DFT results

According to scalar-relativistic PBE0, a neutral V atom interacting with a neutral Cr atom in vacuum (zero of energy at infinitely separated atoms, lowest electronic state obtained) (remark: not checked against measurements) has an interaction potential at an internuclear distance of 1.1 Å of 26.27 eV, an interaction potential at an internuclear distance of 1.2 Å of 13.39 eV, an interaction potential at an internuclear distance of 1.3 Å of 6.325 eV, an interaction potential at an internuclear distance of 1.4 Å of 2.935 eV, an interaction potential at an internuclear distance of 1.5 Å of 1.438 eV and an interaction potential at an internuclear distance of 1.6 Å of 0.464 eV.
According to r2SCAN+rVV10, a 2-atom Au cluster on Ag(111) (lowest form found, unreacted with the surface) (remark: this method missed its lab check) has an energy gain per atom on clustering of isolated adatoms (positive if clustering is favorable) of 0.07 eV, a binding energy of one atom to the rest of the adsorbed cluster, relative to an isolated adatom (positive if bound) of 0.14 eV, an E/atom above the bulk metal of 0.65 eV and an average binding energy per atom of the supported cluster, free-atom reference (positive = bound) of 3.17 eV.
At the GGA-PBEsol level, wurtzite GaN with B on 8.33% of the cation sites ((0001) film at +3% biaxial strain, one quasi-random Ga44B4N48 cell, uniform polarization reversal through the layered hexagonal structure) shows a spontaneous polarisation along c, taken as half the switched charge of 127.4 μC cm⁻².
According to rev-vdW-DF2//r2SCAN+rVV10, the reaction Hf* + F* + NH3(g) → Hf(NH2)* + HF(g) at a top Hf atom (originally bonded to already come out onto the surface, 6.3 Å from its site, and has 6 F) on fluorinated monoclinic HfO2(-111), with 18.3 F per nm² (in a rebuilt form of the surface, 1.31 nm² cell) (remark: not checked against measurements; the surface has many rebuilt forms, and lower ones may exist; the surface is metastable, as it has a lower form) has a reaction energy for uptake of the ligand of 0.85 eV.
At the r2SCAN+rVV10//rev-vdW-DF2 level, the reaction Ru(cyclo[C(CHCH3)CHCHCHCH])(EtCp)* → Ru(EtCp)* + cyclo[C(CHCH3)CHCHCHCH]* on Ru(0001) (remark: this method puts whole depositions too far uphill) shows a reaction energy with each species adsorbed separately of -0.89 eV.
At the rev-vdW-DF2 level, the reaction Mo((CH3)3CN)2(N(CH3)2)2* → Mo((CH3)3CN)(N(CH3)2)2* + (CH3)3CN* on Mo(110) precovered with 3.4 N(CH3)2 per nm² (slab cell with a surface area of 1.75 nm²) (remark: this method missed its lab check on clean surfaces' barriers) shows an energy barrier for the surface reaction from the adsorbed initial state of 1.16 eV and an apparent activation barrier, referenced to the gas-phase reactant of 0.63 eV.
At the CCSD(T)//ωB97X-D3(BJ) level, Cl-atom loss on electron ionization of gaseous WO2Cl (products: WO2⁺ + Cl + 2 e⁻) (remark: not checked against measurements; some of this molecule's thresholds have a large triples correction) shows a thermodynamic threshold energy at 0 K of 13.44 eV.
At the PBEsol on r2SCAN geometries level, the GSF structure at u = ½ of 1/3[1-100] on the (0001) plane of hcp Ti0.917Al0.083 (random alloy) (unsegregated) (remark: not checked against measurements) shows a GSFE of 281 mJ/m².
According to r²SCAN, a Zn atom (bonded to 4 O; to 5 O without the defect; 3.12 Å from the defect) at an O vacancy (charge +2; the missing O was bonded to 2 In and 1 Ga; nearest metals In at 2.5 Å, Ga at 3.0 Å, In at 3.0 Å, Zn at 3.1 Å and In at 3.3 Å) in low-density non-crystalline InGaZnO4 (mass density 5.53 g/cm³) (remark: such values missed their lab check; a learned potential made the glass) has a QCC C_Q for Zn-67 of 25.3 MHz and an asymmetry ηQ of the quadrupole coupling tensor of 0.30.
According to r²SCAN, the asymmetric 38.8° grain boundary (-8 -11 10)/(16 -5 -2) (Σ95) in L12 Al3Sc (remark: not checked against measurements) has a grain boundary energy per unit area of 1.17 J/m^2.
According to rev-vdW-DF2, the reaction SiH2Cl* → SiH2* + Cl* on Ni(111) (remark: not checked against measurements) has a reaction energy with each species adsorbed separately of -0.29 eV.
According to r2SCAN+rVV10, the reaction N-H* + SiMe3(NMe2) → N-SiMe3* + HNMe2 (first ligand exchange) on amorphous Si3N4 with 4.3 NH2 and 4.3 NH per nm² (in-plane supercell area 1.16 nm²) (remark: not checked against measurements; one patch of a glass that a learned potential made) has a precursor-state adsorption energy before reaction (negative = bound) of -0.68 eV and a reaction energy at the most stable site found, from separated reactants to separated products of -0.55 eV.
At the ωB97X-D3(BJ) level, gaseous SnBr3I⁻ (doublet, anion of: tribromoiodotin) shows a Hirshfeld partial charge on tin of 0.26 e, a lowest net atomic charge on Br from Hirshfeld population analysis of -0.34 e, a maximum Hirshfeld partial charge among the Br atoms of -0.29 e, a Hirshfeld partial charge on iodine of -0.33 e, a Hirshfeld ρs(Sn) of 0.28 and a lowest Hirshfeld atomic spin density among the Br atoms of 0.09.
According to DD-RSH-CAM, interstitial Zn in WO3 (space group P21/c) (remark: a lower state may be missing; a further charge may be stable; this method missed its lab check) has a highest thermodynamically stable charge state of 2 e and a lowest stable net charge of 0.00 e.
At the BEEF-vdW on rescaled rev-vdW-DF2 geometries level, Sc_Ru in RuAl(100) (Al-terminated, site depth 1.3 Å) (remark: the same calculation in rev-vdW-DF2 missed its lab check on pure metals) shows an E_f(Sc_Ru) with respect to solid Sc and Ru of 1.03 eV and an energy change on moving the impurity to this site from an equivalent site 4.3 Å below the surface of 0.77 eV.
According to B2GP-PLYP-D3(BJ)//ωB97X-D3(BJ), the gas-phase dissociative electron attachment e⁻ + AlMe2(OPh) → AlMe(OPh)⁻ + CH3 (remark: not checked against measurements) has a thermodynamic threshold energy at 0 K of 2.10 eV.
According to rev-vdW-DF2, the elementary step SiH2Cl2* → SiH2Cl* + Cl* at the Si/Ti-terminated (0001) surface of Ti5Si3 (remark: this method missed its lab check; the program warned about an electronic state; the barrier may be too low, as DFT didn't follow the whole path; it probably has a faster way to split) has an energy barrier for the surface reaction from the adsorbed initial state of 0.06 eV and an apparent activation barrier, referenced to the gas-phase reactant of -2.64 eV.
At the r2SCAN+rVV10 level, Zn-Ti co-doped wurtzite AlN with 8.33% Zn and 8.33% Ti on the cation sites ((0001) film, εxx = εyy = +1%, single SQS cell (Al40Zn4Ti4N48)) shows an Al effective coordination number of 4.0, a mean interatomic distance from Al to its bonded neighbors of 1.898 Å, a Zn effective coordination number of 4.0, a mean interatomic distance from Zn to its bonded neighbors of 2.038 Å, a Ti effective coordination number of 3.9 and a mean interatomic distance from Ti to its bonded neighbors of 1.930 Å.
At the GGA-PBEsol level, a 4-atom Sb cluster on Si(111), with one H on each top Si atom (lowest form found, unreacted with the surface) (remark: the same calculation in r2SCAN+rVV10 missed its lab check; a cluster changed between flat and heaped in this method; the flat form isn't level) shows an average binding energy per atom of the supported cluster, free-atom reference (positive = bound) of 2.66 eV.
According to B3LYP-D4/C-PCM, the fourth intermediate in the aqueous oxidation of the Ge-Si bond of Ge(OH)3-SiH3 (a cluster model of SiGe) by HO2⁻ (3 further explicit waters, etchant at 1 mol/L, multistep oxidation; at this point: with the bond broken and nothing in its place) has an internuclear distance of the scissile Ge–Si bond to the leaving group of 4.962 Å.
At the ωB97M-V//r2SCAN+rVV10 level, MoO2Cl2 adsorbed on a full inhibitor layer of ethanol (bound by EtOH + OH* → C2H5O* + H2O; 4.1 per nm²), less one molecule per cell, on amorphous TiO2 with 4.1 OH per nm² (1.46 nm² cell) (remark: not checked against measurements; one patch of a glass that a learned potential made) shows an adsorption energy of the intact molecule, negative when bound of -1.36 eV.
According to HSE06 on r2SCAN geometries, an O atom (bonded to 3 In and 1 Zn; 2.90 Å from the defect) at interstitial H (charge -1; as a hydroxyl; nearest metals Zn at 2.5 Å, In at 2.7 Å, Zn at 2.7 Å, In at 3.0 Å and Ga at 3.1 Å) in amorphous In-Ga-Zn oxide (In:Ga:Zn = 2:2:1) (remark: such values missed their lab check; a learned potential made the glass; metals trap two of the electrons, and in HSE06 such forms are almost never as stable as charge +1) has a ¹⁷O quadrupolar coupling constant C_Q of 1.84 MHz.
At the GGA-PBEsol level, Pca21-phase HfO2 with scandium on 6.25% of its cation sites, 1.56% of its O sites vacant to compensate and a further 3.12% vacant without compensation (zero stress, single Hf30Sc2O61 SQS, single domain, axis 1 ∥ long axis, axis 3 ∥ P (fluorite reference)) (remark: not checked against measurements) shows an elastic stiffness coefficient c44 (Voigt notation) of 83 GPa, an elastic stiffness coefficient c55 (Voigt notation) of 83 GPa and an elastic stiffness coefficient c66 (Voigt notation) of 117 GPa.
According to r2SCAN+rVV10, Mo4 cluster on Cu(100) (before reaction with the surface) (remark: this method missed its lab check) has an energy of the heaped or upright form less the flat-lying form of 1.78 eV.